Calculated properties

Y2AlIn5 (space group I4/mmm)
functional: optB88-vdW
remark: doubtful: it includes the strain energy of another functional's geometry
E_mix (ref. YAl₃ and YIn₃, both Pm-3m): 27.54 meV per atom